First-principles data

crystal  symmetry  method  result
PdPt4S8  R-3m  r²SCAN  occupation n_4d per Pd atom 9.1; E<sub>F</sub>-referenced center of mass of the occupied Pd 4d partial DOS -2.28 eV; occupation n_5d per Pt atom 8.3; E<sub>F</sub>-referenced center of mass of the occupied Pt 5d partial DOS -4.66 eV; occupation n_3p per S atom 4.4; E<sub>F</sub>-referenced center of mass of the occupied S 3p partial DOS -4.44 eV
K<sub>2</sub>HBr  Pnma  r2SCAN+rVV10  calculated minimum vertical gap between the valence and conduction bands 4.21 eV
La<sub>2</sub>IrS  R-3m  r2SCAN+rVV10  ħω_p 3.58 eV; r.m.s. Fermi speed 4.62 ×10⁵ m/s; ρ·λ 19.0 ×10⁻¹⁶ Ω m²; minimum unscreened plasma frequency 3.51 eV; ω<sub>p</sub>,max 3.72 eV; ρλ along the most favorable axis 16.0 ×10⁻¹⁶ Ω m²
Ba<sub>2</sub>CaAu<sub>4</sub>Ga<sub>3</sub>  P-4m2  r²SCAN  average QTAIM atomic volume of Ba 26.8 Å3; average QTAIM atomic volume of Ca 14.5 Å3; average QTAIM atomic volume of Au 29.6 Å3; average QTAIM atomic volume of Ga 19.7 Å3
C<sub>28</sub>H<sub>22</sub>CuN<sub>8</sub>O<sub>6</sub>  P-1  r2SCAN+rVV10  electric field gradient V<sub>zz</sub> at Cu -2.98 ×10²¹ V/m²; quadrupole asymmetry parameter for copper 0.69; size of the Cu NMR quadrupolar coupling C<sub>Q</sub> 15.8 MHz; highest Cu NQR frequency 8.53 MHz
Ca2Pt2ZnSn3  Cm  r²SCAN  C<sub>46</sub> -1.1 GPa
ZrFe<sub>4</sub>Au  F-43m  r²SCAN  color coordinate L* 81; CIELAB red-green coordinate a* -1; CIELAB b* 6; C* 6
RbMnAlTe<sub>3</sub>  Cmcm  r2SCAN+rVV10  enthalpy of formation -0.79 eV per atom
Ba<sub>3</sub>SnO<sub>4</sub>  Pmn2<sub>1</sub>  r2SCAN shifted to the HSE06 gap  direct absorption onset at α = 1 μm⁻¹ 3.57 eV; calculated absorption onset relative to the band gap 0.68 eV; direct absorption onset at α = 10 μm⁻¹ 3.69 eV; coefficient of direct absorption for 589 nm light 0.00 per μm; ideal solar cell efficiency for a 0.5 μm thick absorber with direct absorption only 0.8 %
PbIn<sub>2</sub>I<sub>2</sub>Cl<sub>2</sub>  C2/m  HSE  calculated minimum vertical gap between the valence and conduction bands 1.97 eV; calculated SOC-corrected band gap 1.67 eV; calculated SOC-corrected minimum direct gap 1.71 eV
La<sub>5</sub>Au<sub>2</sub>O<sub>2</sub>  Fmmm  r2SCAN+rVV10  mean atomic volume 26.2 Å3/atom
C2H10AlB5N2O10  Pc  r2SCAN+rVV10  C<sub>46</sub> 1.8 GPa
Ho3AlC  Pm-3m  r²SCAN  fraction of incident sunlight absorbed by an opaque specimen 54 %; visible light transmittance of a 10 nm film 25 %; ⟨ε<sub>2</sub>^inter⟩ (800–2500 nm) 18
GdCmV2O8  I-4m2  r2SCAN shifted to the HSE06 gap  direct absorption onset at α = 1 μm⁻¹ 4.45 eV; calculated absorption onset relative to the band gap 0.33 eV; direct absorption onset at α = 10 μm⁻¹ 4.94 eV; coefficient of direct absorption for 589 nm light 0.00 per μm; ideal solar cell efficiency for a 0.5 μm thick absorber with direct absorption only 0.0 %
KCr(C<sub>2</sub>O<sub>4</sub>)<sub>2</sub>·2H<sub>2</sub>O  C2/m  r2SCAN+U  effective electron mass in the b direction 5.7 m0; conduction-band effective mass along the [10−1] axis 13 m0; electron effective mass at 24° from [101] 17 m0
Ti<sub>6</sub>Fe<sub>5</sub>Ir  Cmmm  r²SCAN  D(E<sub>F</sub>) 0.48 per eV per atom